First-principles data

Ti2FePtSb2(110) (I-42d), 6.4 Å thick
functional: GGA-PBEsol
remark: doubtful: the gap is so narrow that the bands may be crossed or inverted
calculated bandgap: 0.13 eV

Hf5Cu3 (P4/mmm)
functional: r²SCAN
lattice parameter a: 3.157 Å
length of lattice vector c: 14.51 Å